Formula & Case & Method & Remark & Result \\
\hline
loss of one F atom from adsorbed BH2F to the Ru(0001) surface, leaving BH2* and F* & - & harmonic transition-state theory on RPBE//rev-vdW-DF2 & - & base-10 logarithm of the per-site reverse rate constant in s⁻¹ at 300 °C and unit coverages 9.5; common logarithm of the reaction probability per molecule striking the surface from the gas at 300 °C -2.3 \\
reaction Rh(acac)3* → Rh(acac)2* + acac* on Al/Rh-terminated RhAl(110) & acac: acetylacetonate & harmonic transition-state theory on RPBE//rev-vdW-DF2 & DFT didn't follow the whole path & base-10 logarithm of the per-site reverse rate constant in s⁻¹ at 300 °C and unit coverages -1.2; common logarithm of the reaction probability per molecule striking the surface from the gas at 300 °C -30.0 \\
cleavage of boron from surface-bound BBB, with B2 and B both staying adsorbed, on NbSi2(10-12) terminated by silicon & - & harmonic transition-state theory on RPBE//rev-vdW-DF2 & the saddle has no imaginary mode on a rigid slab; the surface itself rearranges & base-10 logarithm of the per-site reverse rate constant in s⁻¹ at 300 °C and unit coverages 9.0 \\
the reaction CoH(PF3)3* → Co(PF3)3* + H* on Al/Co-terminated CoAl(110) & - & harmonic transition-state theory on rev-vdW-DF2 & this method missed its lab check on barriers; the program warned about an electronic state; a reactant or product has no intact minimum & base-10 logarithm of the per-site reverse rate constant in s⁻¹ at 300 °C and unit coverages 9.2 \\
elementary step *Si2H6 → 2 *SiH3 on Mo(110) in the presence of 4.5 preadsorbed N(CH3)2 species per nm² & surface cell area 1.12 nm² & harmonic transition-state theory on rev-vdW-DF2 & this method missed its lab check on clean surfaces' barriers; the layer rearranges into a higher form than its reference, and a lower one may exist; only an estimate, as no saddle converged & base-10 logarithm of the per-site reverse rate constant in s⁻¹ at 300 °C and unit coverages -20.1 \\
surface reaction SiI3N(C(CH3)(NCH(CH3)2))(CH(CH3)2)(ads) → iPr-amd(ads) + SiI3(ads) on CoSi2(111) with Si termination & iPr-amd: N,N'-diisopropylacetamidinate & harmonic transition-state theory on RPBE//rev-vdW-DF2 & - & base-10 logarithm of the per-site reverse rate constant in s⁻¹ at 300 °C and unit coverages -12.0; common logarithm of the reaction probability per molecule striking the surface from the gas at 300 °C -33.2 \\
decomposition of SiH4* into SiH3* and H* over Si-terminated C54 TiSi2(111) with CH3CH(CH3)O preadsorbed at 4.4 × 10¹⁴ cm⁻² & surface cell area 1.36 nm² & harmonic transition-state theory on rev-vdW-DF2 & this method missed its lab check on clean surfaces' barriers; the surface itself rearranges; an adsorbed state may be short-lived; the layer has a lower arrangement that the search missed; counts from the reactant's rearranged layer; the top may be too high, as its layer is in a higher form than the reactant's; the search may have missed a lower arrangement of the layer & base-10 logarithm of the per-site reverse rate constant in s⁻¹ at 300 °C and unit coverages 7.8 \\
the reaction Ir(C2H4)2(acac)* → Ir(C2H4)(acac)* + C2H4* on Ir(111) & acac: acetylacetonate & harmonic transition-state theory on RPBE//rev-vdW-DF2 & it probably has a faster way to split; DFT didn't follow the whole path & base-10 logarithm of the per-site reverse rate constant in s⁻¹ at 300 °C and unit coverages -0.3; common logarithm of the reaction probability per molecule striking the surface from the gas at 300 °C -14.9 \\
the reaction Cu(cod)* + O* → Cu(cyclo[CH2CH2CHCHCH2CHCHCH])* + OH* on Cu(111) & cod: 1,5-cyclooctadiene & harmonic transition-state theory on RPBE//rev-vdW-DF2 & - & base-10 logarithm of the per-site reverse rate constant in s⁻¹ at 300 °C and unit coverages 9.5 \\
conversion of the ring species cyclo[CH(SiI2)CHCHCHCH]* to cyclo[CH(SiI)CHCHCHCH]* with release of I* onto Co/Si-terminated CoSi(100) & - & harmonic transition-state theory on r2SCAN+rVV10//rev-vdW-DF2 & the same calculation in rev-vdW-DF2 missed its lab check on barriers; the slab's lower magnetic state isn't used & base-10 logarithm of the per-site reverse rate constant in s⁻¹ at 300 °C and unit coverages 7.7 \\
SiCl3F* -> SiCl2F* + Cl* on IrSi(011) with Si termination, in the b < a < c setting & - & harmonic transition-state theory on RPBE//rev-vdW-DF2 & - & base-10 logarithm of the per-site reverse rate constant in s⁻¹ at 300 °C and unit coverages -8.5; common logarithm of the reaction probability per molecule striking the surface from the gas at 300 °C -15.9 \\
reaction of adsorbed Si2H6 with adsorbed F to form adsorbed SiH3SiH2 and HF on silicon-terminated RhSi(011) (MnP-type structure with b < a < c) & - & harmonic transition-state theory on rev-vdW-DF2 & this method missed its lab check on barriers; an adsorbate has partly split; the barrier may be far too high, as the path may not begin at the reactant's lowest pose; probably too high; only an estimate, as no saddle converged & base-10 logarithm of the per-site reverse rate constant in s⁻¹ at 300 °C and unit coverages 9.6 \\
surface reaction cyclo[CH(SiI3)CHCHCHCH](ads) → cyclo[CH(SiI2)CHCHCHCH](ads) + I(ads) on tetragonal MoSi2(112) (Si termination) & - & harmonic transition-state theory on optB88-vdW//rev-vdW-DF2 & the same calculation in rev-vdW-DF2 missed its lab check on barriers; the surface itself rearranges; the barrier may be too low, as DFT didn't follow the whole path & base-10 logarithm of the per-site reverse rate constant in s⁻¹ at 300 °C and unit coverages -0.9 \\
HCN(ads) → CN(ads) + H(ads) on Si-terminated tetragonal WSi2(112) & - & harmonic transition-state theory on rev-vdW-DF2 & this method missed its lab check on barriers & base-10 logarithm of the per-site reverse rate constant in s⁻¹ at 300 °C and unit coverages 1.3; common logarithm of the reaction probability per molecule striking the surface from the gas at 300 °C -0.7 \\
the reaction SiH3SiHSiH3* → SiH3SiH* + SiH3* on Si-terminated ZrSi2(021) (axes c < a < b) & - & harmonic transition-state theory on rev-vdW-DF2 & this method missed its lab check on barriers; a bond is so stretched that an adsorbate may be little more than its pieces; an earlier saddle may be higher & base-10 logarithm of the per-site reverse rate constant in s⁻¹ at 300 °C and unit coverages 2.1 \\
cyclo[C(CH2CH3)(O)CHCHCHCH]* + O* → cyclo[C(CH2CH3)(O)CHCCHCH]* + OH* on Rh(211) & - & harmonic transition-state theory on rev-vdW-DF2 & this method missed its lab check on barriers & base-10 logarithm of the per-site reverse rate constant in s⁻¹ at 300 °C and unit coverages 6.6 \\
conversion of NH3* + O* into NH2* + OH* on the Si-terminated PtSi(011) slab (bulk cell with b < a < c) & - & harmonic transition-state theory on rev-vdW-DF2 & this method missed its lab check on barriers; no saddle, as the path falls straight to the products & base-10 logarithm of the per-site reverse rate constant in s⁻¹ at 300 °C and unit coverages 2.3 \\
elementary step Ti(C2H5)(CH3)Cl2* + H* ⟶ Ti(CH3)Cl2* + C2H6* on Al-terminated γ-phase TiAl(110) & - & harmonic transition-state theory on r2SCAN+rVV10//rev-vdW-DF2 & the same calculation in rev-vdW-DF2 missed its lab check on barriers; the energy of spin polarization is rev-vdW-DF2's; a much lower path may exist; the slab's lower magnetic state isn't used & base-10 logarithm of the per-site reverse rate constant in s⁻¹ at 300 °C and unit coverages 1.1 \\
reaction Cu(CH3CH(CH2)CH3)* + H* → Cu* + CH3CH(CH3)CH3* on Al-terminated θ-CuAl2(001) & - & harmonic transition-state theory on RPBE//rev-vdW-DF2 & the surface itself rearranges & base-10 logarithm of the per-site reverse rate constant in s⁻¹ at 300 °C and unit coverages 2.8 \\
surface reaction AlH(CH3)2Cl* + TiCl3* ⟶ Al(CH3)2Cl* + TiHCl3* on the Al-terminated Al3Ti(110) slab & - & harmonic transition-state theory on RPBE//rev-vdW-DF2 & an adsorbate has partly split; further bonds break past the saddle & base-10 logarithm of the per-site reverse rate constant in s⁻¹ at 300 °C and unit coverages 4.8 \\
elementary step Mo(NH3)F* → MoF* + NH3* on the Mo/N termination of β-Mo2N(001) & - & harmonic transition-state theory on rev-vdW-DF2 & this method missed its lab check on barriers; the program warned about an electronic state & base-10 logarithm of the per-site reverse rate constant in s⁻¹ at 300 °C and unit coverages 6.5 \\
Ni(NO)* ⟶ Ni* + NO* dissociation on the Si-terminated (111) facet of NiSi2 & - & harmonic transition-state theory on rev-vdW-DF2 & this method missed its lab check on barriers; the surface itself rearranges; a lower minimum than the products' lies just after the saddle & base-10 logarithm of the per-site reverse rate constant in s⁻¹ at 300 °C and unit coverages 7.2 \\
loss of one H atom from adsorbed WHBr4 to the W(110) surface, leaving WBr4* and H* & - & harmonic transition-state theory on RPBE//rev-vdW-DF2 & only an estimate, as no saddle converged; a reactant or product has no intact minimum & base-10 logarithm of the per-site reverse rate constant in s⁻¹ at 300 °C and unit coverages 7.0 \\
the reaction CH3CH2CH2CH3* → CH3CH2CH2CH2* + H* on Pt(111) & - & harmonic transition-state theory on RPBE//rev-vdW-DF2 & - & base-10 logarithm of the per-site reverse rate constant in s⁻¹ at 300 °C and unit coverages 6.5; common logarithm of the reaction probability per molecule striking the surface from the gas at 300 °C -13.5 \\